Simulation summary

r2SCAN+rVV10 on rev-vdW-DF2 geometries run on pristine Al(111), ordered monolayer of the thiol C11H25NS (R-SH → RS* + ½ H2, R = 11-aminoundecyl), 2-molecule cell, 4.15 molecules/nm² (remark: this kind of calculation missed its lab check; such changes were mostly too negative; a thicker slab binds a little more weakly) finished: ΔWF upon coating = -1.56 eV
BEEF-vdW on rev-vdW-DF2 geometries run on bare Pt(111), ordered monolayer of the thiol C10H5F17S (R-SH → RS* + ½ H2, R = 1H,1H,2H,2H-perfluorodecyl), 3 molecules per nm², 1 per cell (remark: this kind of calculation missed its lab check; such changes were mostly too negative) finished: ΔWF upon coating = -0.15 eV
BEEF-vdW on rev-vdW-DF2 geometries run on bare rutile TiO₂(110), ordered monolayer of the thiol C7H8S (R-SH → RS* + H*, R = benzyl, H* on a surface anion), 2-molecule cell, 5.23 molecules/nm² (remark: this kind of calculation missed its lab check; sensitive to the slab's thickness; such changes were mostly too negative; not every molecule is bonded to the surface; protons moved, so the layer isn't quite the equation's product) finished: work function shift relative to the uncoated surface, from the vacuum potential step in the absence of band bending = -1.51 eV
rev-vdW-DF2 run on (110) face of Si with one Si–H bond per top-layer atom, ordered monolayer of the alkene C6H12 (Si-H* + R-CH=CH2 → Si-CH2CH2R*, R = butyl), 2-molecule cell, 4.79 molecules/nm² (remark: this kind of calculation missed its lab check; such changes were mostly too negative) finished: work function shift relative to the uncoated surface, from the vacuum potential step in the absence of band bending = -0.70 eV
r2SCAN+rVV10 on rev-vdW-DF2 geometries run on bare Ag(111), ordered monolayer of the phosphonic acid C12H27O3P (R-PO(OH)2 → RPO3* + H2, R = dodecyl), 4.63 molecules per nm², 1 per cell (remark: this kind of calculation missed its lab check; such changes were mostly too negative) finished: ΔWF upon coating = 0.70 eV
r2SCAN+rVV10 on rev-vdW-DF2 geometries run on bare tetragonal SrTiO3(001), SrO-ended, ordered monolayer of the amine C8H19N (R-NH2 → RNH2*, R = octyl), 4.95 molecules per nm², 3 per cell (remark: this kind of calculation missed its lab check; such changes were mostly too negative) finished: work function shift relative to the uncoated surface, from the vacuum potential step in the absence of band bending = -0.46 eV
optB88-vdW on rev-vdW-DF2 geometries run on bare Re(0001), ordered monolayer of the phosphonic acid C8H19O3P (R-PO(OH)2 → RPO3H* + ½ H2, R = octyl), 4.36 molecules per nm², 2 per cell (remark: this kind of calculation missed its lab check; such changes were mostly too negative; noisy by about 0.05 eV) finished: ΔWF upon coating = -2.53 eV
rev-vdW-DF2 run on bare hexagonal La2O3(0001), ordered monolayer of the carboxylic acid C7H6O2 (R-COOH → RCOO* + H*, R = phenyl, H* on a surface anion), 4.99 molecules per nm², 2 per cell (remark: this kind of calculation missed its lab check; such changes were mostly too negative; includes a rearrangement of the surface) finished: work function shift relative to the uncoated surface, from the vacuum potential step in the absence of band bending = -0.88 eV